Calculated properties

formula, symmetry, system, theory, remark, effective E_f of the defect in stoichiometric material at low T [eV]
tetragonal Pt2Si, No. 139, platinum-on-silicon antisite defect, PBEsol + dilute-defect thermodynamics, not checked against measurements, 2.83
tetragonal ZrAl3, No. 139, "zirconium vacancy, Al3Zr-type structure", RPBE + dilute-defect thermodynamics, not checked against measurements, 1.42
orthorhombic Ni2Si, No. 62, nickel-on-silicon antisite defect, RPBE + dilute-defect thermodynamics, not checked against measurements, 0.83
tetragonal W5Si3, No. 140, "silicon vacancy, Si (4a) site", RPBE + dilute-defect thermodynamics, not checked against measurements, 0.63
orthorhombic CaSi, No. 63, silicon vacancy, PBEsol + dilute-defect thermodynamics, not checked against measurements, 1.58
AuAl, P21/m, "Al vacancy, the 2e Al site whose nearest neighbor is Au at 2.59 Å, cell with β = 92°", PBEsol + dilute-defect thermodynamics, not checked against measurements, 0.88
hexagonal Pd2Si, No. 189, "palladium vacancy, crystallographic position 3f, occupied by Pd in the ideal crystal", PBEsol + dilute-defect thermodynamics, "not checked against measurements; the crystal distorts easily, so it may depend on the cell; may depend on the cell's size", 1.15
hexagonal Ti5Si3, No. 193, "titanium interstitial, forcing a single Si atom off its regular site", PBEsol + dilute-defect thermodynamics, not checked against measurements, 2.50
cubic AlNi, No. 221, nickel interstitial, r²SCAN + dilute-defect thermodynamics, not checked against measurements; a host atom left its site as it relaxed; may not be converged with the cell's size, 4.26
tetragonal TaAl3, No. 139, "tantalum vacancy, Al3Ti-type structure", r²SCAN + dilute-defect thermodynamics, not checked against measurements, 1.41
Ni2Al3, P-3m1, "Ni on Al's site, the 2d Al site", r²SCAN + dilute-defect thermodynamics, not checked against measurements, 2.57
hexagonal WAl5, No. 182, "tungsten-on-aluminum antisite defect, crystallographic position 2d, occupied by Al in the ideal crystal", RPBE + dilute-defect thermodynamics, not checked against measurements, 1.66